ScNbGa2 (P4/mmm) | MACE-MPA-0 (machine-learned potential) | volume 17.5 Å³/atom
zinc-blende BeSe (#216) | PBEsol | volume 16.9 Å³/atom
FeCoNi2 (#47) | MACE-MPA-0 (machine-learned potential) | volume 11.2 Å³/atom
ScTiN2 (#123) | LDA | volume 9.9 Å³/atom